DFT results

optB88-vdW//rev-vdW-DF2 gives Ni(CO)₄(ads) on (Al,Ni)-terminated NiAl(110) (Ni precoverage = 22.4 atoms/nm²) (0.94 nm² cell) (remark: the same calculation in rev-vdW-DF2 missed its lab check on clean surfaces; the surface itself rearranges; an adsorbed state may be short-lived; it may split as it lands; it binds differently on the clean surface) an adsorption energy relative to that on the clean surface (positive = destabilized) of -2.15 eV.
optB88-vdW//rev-vdW-DF2 gives RuCp2 adsorbed on Ru(0001) precovered with 1.3 (Cp) per nm² (1.59 nm² cell) (remark: the same calculation in rev-vdW-DF2 missed its lab check on clean surfaces; it binds differently on the clean surface) an adsorption energy relative to that on the clean surface (positive = destabilized) of 0.19 eV.
rev-vdW-DF2 gives MoCl₄(ads) on CH₃-precovered Mo(110) with a CH₃ areal density of 7.1 × 10^14 cm⁻² (1.12 nm² cell) (remark: this method missed its lab check on clean surfaces; an adsorbed state may be short-lived; it may split as it lands) an adsorption energy relative to that on the clean surface (positive = destabilized) of 3.43 eV.
rev-vdW-DF2 gives N(CH3)3 adsorbed on Rh(111) precovered with 11.9 AlF per nm² (1.01 nm² cell) (remark: this method missed its lab check on clean surfaces; the search may have missed a lower arrangement of the layer; it binds differently on the clean surface) an adsorption energy relative to that on the clean surface (positive = destabilized) of 0.95 eV.
optB88-vdW//rev-vdW-DF2 predicts that Ir(acac)3 adsorbed on Ir(111) precovered with 1.9 acac per nm² (1.61 nm² cell, acac: acetylacetonate) (remark: the same calculation in rev-vdW-DF2 missed its lab check on clean surfaces; it binds differently on the clean surface) has an adsorption energy relative to that on the clean surface (positive = destabilized) of 0.78 eV.
r2SCAN+rVV10//rev-vdW-DF2 gives Co(cyclo[CCHCHCHCH])(CO)2 adsorbed on Si-terminated CoSi2(111) precovered with 1.3 Co(Cp) per nm² (1.49 nm² cell) (remark: the same calculation in rev-vdW-DF2 missed its lab check on clean surfaces; an adsorbed state may be short-lived) an adsorption energy relative to that on the clean surface (positive = destabilized) of 0.09 eV.